Computed values

Compound; Space group; Method; Remark; Magnetic moment [μ_B/atom]
Cu3PdSbSe5; P1; r2SCAN+rVV10; -; 0.00
Rh₂Al₂Bi; I4/mmm, no. 139; r2SCAN+rVV10; -; 0.00
MoRh2Cu; P63/mmc; DFT (r2SCAN); -; 0.00
Zn₂FeTa₂O₈; C2/c, no. 15; r2SCAN+U+rVV10; the magnetic order is undecided; 0.31
Ba₂Ge₁₇; Fd3̄m, no. 227; DFT (r2SCAN); -; 0.00
CuSnP; P6₃mc, no. 186; r2SCAN+rVV10; -; 0.00
Ge₂Sb₂Te₂Se₃; C2/m, no. 12; vdW-DF3-opt2; -; 0.00
InTi₂N₃; P3̄m1, no. 164; DFT (r2SCAN); -; 0.00
GaNbO₂; P2₁/m, no. 11; DFT (r2SCAN); -; 0.00
W₅AuBi; P4mm, no. 99; DFT (r2SCAN); -; 0.00
Si₂CO₂; Cmc2₁, no. 36; r2SCAN+rVV10; -; 0.00
GeW2O6; Pm; DFT (r2SCAN); -; 0.00
Zn2PdIrS5; C2; r2SCAN+rVV10; the magnetic order is undecided; 0.03
In4Ga3P3Se6; F222; r2SCAN+rVV10; -; 0.00
Fe₂F₅; C2/c, no. 15; r2SCAN+U; -; 0.00
Co₄GaGe₃; R3, no. 146; DFT (r2SCAN); -; 0.38
TiCr2In; P4/nmm; DFT (r2SCAN); -; 0.00
Ru₂WO₆; P4̄2₁m, no. 113; DFT (r2SCAN); the magnetic order is undecided; 0.11
AlSi₅B₂₃; Cm, no. 8; r2SCAN+rVV10; -; 0.00
Ti₂Zn₃Si; Fmmm, no. 69; DFT (PBEsol); -; 0.00
FeBe3; Pmmn; DFT (r2SCAN); -; 0.00
Cu₄IrO₄; Immm, no. 71; DFT (r2SCAN); the magnetic order is undecided; 0.11
AgZrO₃; P2₁/c, no. 14; DFT (r2SCAN); -; 0.00
Li₆Ir₂O₇; C2/m, no. 12; DFT (r2SCAN); -; 0.00
VCr3Al2; P-3m1; DFT (r2SCAN); -; 1.08
MoNSeO7; P1; r2SCAN+rVV10; -; 0.00
TiRuS3; P21/c; r2SCAN+rVV10; -; 0.00
NaSr₂ReO₆; P2₁/c, no. 14; DFT (r2SCAN); -; 0.00
SrSb₂Te₄; I4/mmm, no. 139; DFT (r2SCAN); -; 0.00
PbRuTeO6; P-31c; r2SCAN+rVV10; -; 0.00
Nb₃Mn₃ZnGeSi; P6̄, no. 174; DFT (r2SCAN); -; 0.93
ScTi₃O₆; I2₁3, no. 199; r2SCAN+U; -; 0.30